- one Zn atom on a free-standing octahedral (1T) PtS2 monolayer missing one S atom from the upper face and a nearest S atom from the lower face, at the transition state for passing through: r2SCAN+rVV10 (remark: the spin state depends on the k-mesh) Hirshfeld moment of Zn 0.01 μB, net spin moment 0 μB